First-principles data

mBEEF predicts that HgCa2O3 (R-3m, No. 166) (remark: doubtful: it includes the strain energy of another functional's geometry) has an energy of formation of -2.35 eV per atom.
OFR2 gives In2Au2MgSr (P-3m1, No. 164) an energy of formation of -0.55 eV per atom.
HSE06 gives ordered Sn0.375Si0.625 (Cm, No. 8) an energy of formation of 0.13 eV per atom.
PBEsol gives Li2MgSiSe4 (I-42m, No. 121) an energy of formation of -0.95 eV per atom.
optB88-vdW gives PoAlGaS4 (I-4, No. 82) an energy of formation of -0.90 eV per atom.
RPA@r2SCAN gives V3C4 (Immm, No. 71) (remark: doubtful: the cell's symmetry or starting geometry may have kept it from a lower structure) an energy of formation of 0.41 eV per atom.
HSE06 predicts that InPd2Zn (Fm-3m, No. 225) has an energy of formation of -0.71 eV per atom.
PET-OMat-S (machine-learned potential) predicts that NiFe3Zr8 (P422, No. 89) has an energy of formation of -0.19 eV per atom.
PET-MAD-S 1.6 (machine-learned potential) predicts that MoIr (P4/mmm) has an energy of formation of -0.26 eV per atom.
HSE06 predicts that SrLaAu2P2 (P-3m1) (remark: doubtful: it includes the strain energy of another functional's geometry) has an energy of formation of -1.04 eV per atom.
r2SCAN predicts that TaRu4Al3 (P4/mmm) has an energy of formation of -0.79 eV per atom.
RPA@r2SCAN gives ZrPtSn (F-43m) an energy of formation of -1.11 eV per atom.
LDA gives InAlS2 (C2) an energy of formation of -0.81 eV per atom.
LDA predicts that LaRhP (I41md) has an energy of formation of -1.29 eV per atom.
r2SCAN+SOC predicts that TaSi (I41md) (remark: doubtful: it includes the strain energy of another functional's geometry) has an energy of formation of -0.12 eV per atom.
PBEsol gives Ir5Ta3 (Amm2, No. 38) an energy of formation of -0.58 eV per atom.
MS1 predicts that ScPdSi (Pnma) (remark: doubtful: it includes the strain energy of another functional's geometry) has an energy of formation of -0.97 eV per atom.
r2SCAN predicts that Ta3MgB8 (P6/mmm, No. 191) has an energy of formation of -0.60 eV per atom.
r2SCAN gives PdKLiH2 (I4mm, No. 107) an energy of formation of -0.30 eV per atom.
LDA gives ordered Sr0.75Ca0.25F2 (I4/mmm, No. 139) an energy of formation of -4.38 eV per atom.
r2SCAN+D3(BJ)-ATM gives TiNa2F6 (P-31m, No. 162) an energy of formation of -3.47 eV per atom.
r2SCAN+rVV10 predicts that ordered Sc0.5In0.5N (Pmmn, No. 59) (remark: doubtful: it includes the strain energy of another functional's geometry) has an energy of formation of -1.14 eV per atom.
WC gives BeMgSbH (P3m1, No. 156) (remark: doubtful: it includes the strain energy of another functional's geometry) an energy of formation of -0.09 eV per atom.
r2SCAN+rVV10 predicts that MgNaCsSe2 (I-4m2, No. 119) has an energy of formation of -1.40 eV per atom.